formula  system  method  remark  result
Si substituting for C close to the interface between Al2O3 and 4H-SiC(0001)  3.2 Å into the 4H-SiC from interface 2, the C face, (000-1), of 4H-SiC against Al2O3, at a site bonded to 4 Si  HSE06  one site in one model; one charge is only metastable; this method missed its lab check  E_t − E_v (+2/+1), 4H-SiC -0.18 eV; +2/+1 ionization level below the CBM of 4H-SiC 3.31 eV; ε(+2/+1) − E_VBM, a-Al2O3 2.33 eV; (+2/+1) charge transition level below the CBM of amorphous Al2O3 3.10 eV
first transition state in the aqueous oxidation of the Si-H bond of Si(SiH3)F2-H (a cluster model of silicon) by H2O2 with F⁻  3 further explicit waters, etchant at 1 mol/L, its parts already together, multistep oxidation; at this point: Si-O forms and H transfer  B3LYP-D4/C-PCM  -  Si–H(leaving group) distance 1.472 Å; abs(ν_imag) 61 cm⁻¹; d(Si–O) of the forming bond 2.260 Å; angle between the forming bond and the leaving-group bond 75 °
bare (111)-oriented iridium surface  ordered monolayer of the amine C18H39N (R-NH2 → RNH2*, R = octadecyl), 3.93 molecules per nm², 1 per cell  rev-vdW-DF2  this kind of calculation missed its lab check  monolayer thickness d between the uppermost atoms of the uncoated substrate and of the molecules, neglecting H 17.8 Å
amorphous indium-zinc oxide (5:1 In:Zn)  O atom (neighbours Zn at 2.09 Å (which has 4 O), In at 2.11 Å (5 O), In at 2.16 Å (5 O), In at 2.21 Å (6 O)), defect-free, quenched sample 6  r2SCAN  not checked against measurements; a learned potential made the glass  initial-state O 1s core-level shift (CLS) from the mean O binding energy in the defect-free film 0.56 eV